First-principles data

- orthorhombic W3La2O12 in Pbcn: r²SCAN net spin moment 0.00 Bohr magnetons per atom
- hexagonal SnCuNd3S7 in P63: r²SCAN (remark: 4f moments left out) net spin moment 0.00 Bohr magnetons per atom